Task: estimate the PBEsol result for ordered ReS1.5Te0.5 (P3m1).
Answer: density of states within about 0.2 eV of the Fermi level 0.748 states/eV per atom, spin polarisation near the Fermi level 12.85 % and largest spin moment on one atom 0.309 μB

Q: What does PBE give for rhombohedral TiVCN (#160) (in the TiNbCN lattice)?
A: The density of states within about 0.2 eV of the Fermi level is 0.493 states/eV per atom and the mean Fermi velocity is 3.737 10⁵ m/s.

Task: estimate the r2SCAN result for orthorhombic CoIr<sub>3</sub> (#47) (in the CoCu<sub>3</sub> lattice).
Answer: density of states within about 0.2 eV of the Fermi level 0.965 states/eV per atom

Task: estimate the MS2 result for MnP-type NiGe.
Answer: density of states within about 0.2 eV of the Fermi level 0.289 states/eV per atom

Q: What does LDA give for rhombohedral ZrWN<sub>2</sub> (#166)?
A: The density of states within about 0.2 eV of the Fermi level is 0.487 states/eV per atom and the mean Fermi velocity is 6.031 10⁵ m/s.

Q: What does r2SCAN give for cubic Y<sub>3</sub>AlP<sub>4</sub> (#221)?
A: The density of states within about 0.2 eV of the Fermi level is 0.122 states/eV per atom, the shear modulus (Hill average) is 56.64 GPa, the Young's modulus (Hill average) is 139.8 GPa, the elastic constant C11 is 195.8 GPa, the elastic constant C12 is 33.63 GPa and the elastic constant C44 is 44.40 GPa.

Q: What does PBE give for hexagonal ScFe<sub>5</sub> (#191) (pressure: 6 GPa)?
A: The density of states within about 0.2 eV of the Fermi level is 0.902 states/eV per atom, the spin polarisation near the Fermi level is 8.21 % and the largest spin moment on one atom is 1.920 μB.

Q: What does PBE give for In5PAs2Sb2 (R3m) (+3% biaxial strain in the (0001) plane, other dimensions held) (remark: doubtful)?
A: The density of states within about 0.2 eV of the Fermi level is 0.055 states/eV per atom.

Q: What does PBEsol give for an atomically thin sheet of TaMoSeTe<sub>3</sub>?
A: The density of states within about 0.2 eV of the Fermi level is 0.813 states/eV per atom.

Task: estimate the PBE result for CoCuSbP (P3m1).
Answer: density of states within about 0.2 eV of the Fermi level 0.533 states/eV per atom and mean Fermi velocity 4.993 10⁵ m/s

Task: estimate the LDA result for orthorhombic Fe<sub>2</sub>CoPd (#65).
Answer: density of states within about 0.2 eV of the Fermi level 0.836 states/eV per atom, spin polarisation near the Fermi level -43.19 % and largest spin moment on one atom 2.680 μB

Q: What does LDA give for NiAs-type NiBi?
A: The density of states within about 0.2 eV of the Fermi level is 0.652 states/eV per atom.

Q: What does PBEsol give for orthorhombic SbB<sub>3</sub>N<sub>4</sub> (#25)?
A: The density of states within about 0.2 eV of the Fermi level is 0.214 states/eV per atom.

Q: What does LDA give for tetragonal RuCoAl<sub>2</sub> (#123)?
A: The density of states within about 0.2 eV of the Fermi level is 0.556 states/eV per atom and the mean Fermi velocity is 4.009 10⁵ m/s.

Task: estimate the PBEsol result for hexagonal LaOs<sub>3</sub>Si<sub>2</sub> (#191) (+2% uniaxial deformation along [11-20], cell otherwise fixed) (remark: doubtful).
Answer: density of states within about 0.2 eV of the Fermi level 0.913 states/eV per atom and energy relative to the unstrained cell 5.894 meV/atom

Task: estimate the LDA result for tetragonal HfNbCN (#123) ((001) biaxial strain, ε = +0.5%).
Answer: density of states within about 0.2 eV of the Fermi level 0.350 states/eV per atom and mean Fermi velocity 8.023 10⁵ m/s